First-principles data

At the r2SCAN level, Mg4RhPt2Au (space group R-3m) shows an imaginary part of the interband dielectric function at 0.5 eV of 42, an imaginary part of the interband dielectric function at 0.75 eV of 22, an imaginary part of the interband dielectric function at 1 eV of 19, an imaginary part of the interband dielectric function at 1.25 eV of 20, an imaginary part of the interband dielectric function at 1.5 eV of 17 and an imaginary part of the interband dielectric function at 2 eV of 14.
At the r2SCAN level, NiPt3B2 (space group Pm) shows an imaginary part of the interband dielectric function at 0.5 eV of 24, an imaginary part of the interband dielectric function at 0.75 eV of 19, an imaginary part of the interband dielectric function at 1 eV of 19, an imaginary part of the interband dielectric function at 1.25 eV of 19, an imaginary part of the interband dielectric function at 1.5 eV of 18 and an imaginary part of the interband dielectric function at 2 eV of 14.
According to r2SCAN, Ag7Ga2Al2 (space group Imm2) has an imaginary part of the interband dielectric function at 0.5 eV of 120, an imaginary part of the interband dielectric function at 0.75 eV of 55, an imaginary part of the interband dielectric function at 1 eV of 30, an imaginary part of the interband dielectric function at 1.25 eV of 23, an imaginary part of the interband dielectric function at 1.5 eV of 15 and an imaginary part of the interband dielectric function at 2 eV of 17.
According to r2SCAN, NpSi (space group Cmcm) has an imaginary part of the interband dielectric function at 0.5 eV of 54, an imaginary part of the interband dielectric function at 0.75 eV of 38, an imaginary part of the interband dielectric function at 1 eV of 29, an imaginary part of the interband dielectric function at 1.25 eV of 25, an imaginary part of the interband dielectric function at 1.5 eV of 21 and an imaginary part of the interband dielectric function at 2 eV of 16.